Calculated properties

Crystal; Case; Method; Remark; Result
the gas-phase dissociation SnH3(OSiMe3)⁺ → SnH2(OSiMe3)⁺ (rearranged) + H; -; ωB97M-V//ωB97X-D3(BJ); not checked against measurements; dissociation energy D_0 0.65 eV
Ce-doped polar orthorhombic Hf₀.₅Zr₀.₅O₂ (Pca2₁) with Ce on 6.25% of cation sites; (001) film at +3% biaxial strain, one quasi-random Hf15Zr15Ce2O64 cell, single domain, axis 1 the long one and 3 along the polarization as counted from fluorite; r2SCAN+rVV10; not checked against measurements; clamped-film piezoelectric coefficient d33,f along the film normal -8.23 pm/V
normal Si-Si bond near the interface between Si(001) and Si₄O₅N₂; 1.0 Å into the Si from interface 1, total charge 0, reaction: Si-Si + H2O → Si-OH + H-Si; r2SCAN; "one path at one site in one model; not checked against measurements"; "E_a,fwd 2.07 eV; activation energy of the reverse reaction 1.84 eV; reaction energy ΔE_r (E_FS − E_IS) 0.23 eV"
1e⁻ reduction of aqueous [Fe(C₂O₄)(H₂O)₄]⁺; ligand, in any protonation state: oxalate; ωB97M-V/SMD//B3LYP-D4 with 12 explicit outer waters; the method's mean absolute error on like measurements is 0.19 V; standard reduction potential on the SHE scale 0.81 V
InGaZnO₄ (amorphous, low density, 4.75 g/cm³); "Zn atom (bonded to 4 O; 3.83 Å from the defect) at an O vacancy holding one H (charge +1; as H on metal; the missing O was bonded to 2 In and 1 Ga; nearest metals Ga at 1.7 Å, In at 2.0 Å, In at 2.4 Å, Ga at 3.3 Å and Zn at 3.8 Å)"; HSE06 on r2SCAN geometries; "such values missed their lab check; a learned potential made the glass"; zinc-67 quadrupolar coupling C_Q -29.0 MHz
reaction LaFCl₂(g) → LaCl₂(g) + F(g); -; PBE0-D3(BJ)//ωB97X-D3(BJ); not checked against measurements; BDE(0 K) 6.62 eV
polar orthorhombic (Pca21) ZrO2 with Ca on 3.12% of the cation sites and compensating vacancies on 1.56% of the O sites; (111) film at -2% biaxial strain, one quasi-random Zr31CaO63 cell; LDA; not checked against measurements; "unit-cell parameter a 5.171 angstrom; cell length b 4.990 angstrom; lattice constant c 5.021 angstrom"
S at the Σ3 (112)[1-10] symmetric tilt grain boundary in fcc Cu; substituting for Cu, 3.19 solute atoms per nm²; r2SCAN; the solute changed the boundary's structure; "minimum S-Cu distance 2.42 angstrom; Bader charge of the S solute -0.75 e; change in grain boundary normal expansion with respect to the clean boundary 0.19 angstrom"
elementary step CoH(PF₃)₂* → Co(PF₃)₂* + H* at the Al/Co-terminated (110) surface of CoAl; -; harmonic transition-state theory on rev-vdW-DF2; "this method missed its lab check on barriers; the saddle has no imaginary mode on a rigid slab"; "lg(k_fwd/s⁻¹) at 200 °C 10.5; lg(k_fwd/s⁻¹) at 300 °C 10.8; lg(k_fwd/s⁻¹) at 400 °C 11.0; log10 of the reverse rate constant in s⁻¹ at 300 °C, per site at unit coverages 8.2"
AlN (wurtzite), In content 16.7% of cation sites; (0001) film at -1% biaxial strain, one quasi-random Al40In8N48 cell, lowest unconstrained path found for polarization reversal in 48 formula units; HSE06 on r2SCAN+rVV10 geometries; not checked against measurements; energy barrier to polarisation reversal, ΔE_b 97.3 meV per formula unit
gaseous Fe(CO)3(N2); name: tricarbonyl(dinitrogen)iron; ωB97M-V//ωB97X-D3(BJ); "not checked against measurements; far from the other functionals; a ground state's spin is unsure"; adiabatic ionization potential 6.54 eV
clean Si-Co-Si trilayer-terminated CoSi₂(111); "surface Si atom (bonded to 3 Co, and to N of the adsorbate; 0.2 Å above the adsorbate-free surface's top heavy atom) beside intact adsorbed Ta(NMe2)5, coverage 0.91 per nm²"; RPBE ΔSCF on r2SCAN+rVV10 geometries; "its lab check passed, but had no case like this; at best metastable, as a reacted form is lower"; "binding energy of the Si 2p3/2 photoemission line (zero at the Fermi level, calibrated using one measured line) 99.41 eV; Si 2p3/2 BE shift from the substrate signal -0.08 eV"
dissociative electron capture by OsH yielding Os⁻ + H in the gas phase; -; B2GP-PLYP-D3(BJ)//ωB97X-D3(BJ); not checked against measurements; 0 K thermochemical limit for the reaction 1.62 eV
reaction Al(CH3)3* → Al(CH3)2* + CH3* on Al-terminated RuAl(100) precovered with 1.9 tmm per nm²; 1.07 nm² cell, tmm: trimethylenemethane; harmonic transition-state theory on optB88-vdW//rev-vdW-DF2; "the same calculation in rev-vdW-DF2 missed its lab check on clean surfaces' barriers; may be too fast, as any rise to the separated fragments isn't counted"; "lg(k_fwd/s⁻¹) at 200 °C 1.7; lg(k_fwd/s⁻¹) at 300 °C 3.6; lg(k_fwd/s⁻¹) at 400 °C 5.0; log10 of the reactive sticking coefficient at 300 °C, neglecting site blocking by the layer -2.8"
amorphous carbon-doped silicon oxide (SiCOH) with a methyl/Si molar ratio of one third (represented by Si₃₀C₁₀O₅₅H₃₀); one Kr atom, at one cell's lowest site, centred 2.62 Å from the nearest atom of the undisturbed glass, closest contact Kr to H 2.92 Å; r2SCAN+rVV10; "not checked against measurements; the glass is a bond-switching model"; "energy of solution from the gas phase (negative if energetically favourable) -0.22 eV; zero-point energy (ZPE) contribution to the energy of solution 0.01 eV"
gaseous RuS3; name: ruthenium trisulfide; B2GP-PLYP-D3(BJ)//ωB97X-D3(BJ); "not checked against measurements; the double hybrid and the other functionals disagree; spin-contaminated"; "EA_adiab 2.35 eV; vertical detachment energy (VDE) of the anion 2.19 eV"